Calculated properties

* half-Heusler YPdSb [F-43m]: the relaxation of a second structure type (r²SCAN) calculated change of the functional's gap to the PbFCl-type form -0.29 eV, change of volume to the PbFCl-type form -4.0 %
* half-Heusler PdSbSc [F-43m, no. 216]: the relaxation of a second structure type (r²SCAN) calculated change of the functional's gap to the PbFCl-type form -0.33 eV, change of volume to the PbFCl-type form -4.9 %
* half-Heusler MgPtSb [F-43m, no. 216]: the relaxation of a second structure type (r²SCAN) calculated change of the functional's gap to the PbFCl-type form 0.00 eV, change of volume to the PbFCl-type form -0.60 %